{"compound": "Ba3OsO6", "space_group": "P-1", "method": "DFT (r2SCAN)", "average Bader volume of Ba [Å3]": 23.8, "average Bader volume of Os [Å3]": 10.0, "average Bader volume of O [Å3]": 14.4}
{"compound": "LaSiF", "space_group": "Cmcm", "method": "DFT (r2SCAN)", "average Bader volume of La [Å3]": 20.5, "average Bader volume of Si [Å3]": 24.7, "average Bader volume of F [Å3]": 12.9}